Computed values

| Formula | Case | Theory | ΔE<sub>mix</sub> vs. isostructural 2D Hf<sub>2</sub>ZrS<sub>6</sub> and 2D Hf<sub>2</sub>ZrSe<sub>6</sub> [meV per atom] |
|---|---|---|---|
| Hf<sub>4</sub>Zr<sub>2</sub>Se<sub>7</sub>S<sub>5</sub> | free-standing 2D crystal | PET-MAD-S 1.6 (machine-learned potential) | 1.775 |